First-principles data

Within HISS, carbon on the oxygen site with added fluorine near the interface of a-SiO$_{2}$ on a-InGaZnO$_{4}$ (distance from interface 1 into the amorphous InGaZnO$_{4}$: 1.7 Å) (remark: one site in one model; includes a wider rearrangement of the stack; an unsure charge correction; not checked against measurements) is found to have a binding energy (positive if bound) relative to a free F atom (charge +5 before and after) of 5.48 eV.